{"formula": "Ca3YHf2As6", "sg": "C2/m", "case": "(010) slab, thickness t = 5.9 Å", "xc": "HSE06", "electron work function [eV]": 4.51}